r2SCAN on HSE06 geometries predicts that a Zn dopant on a Sn site (Zn_Sn) in tetragonal rutile tin dioxide (charge +2, spin 2, about C2v symmetry, nucleus: Sn with 6 O at 2.00 to 2.16 Å, 2.16 Å from the atom with the most spin, mean of 2 alike) (remark: a lower, rearranged state exists; the isotropic part lacks core polarization) has an a_iso(¹¹⁹Sn) of 48.6 MHz and a ¹¹⁹Sn dipolar hyperfine coupling T (A∥ = a_iso + 2T) of 1.54 MHz.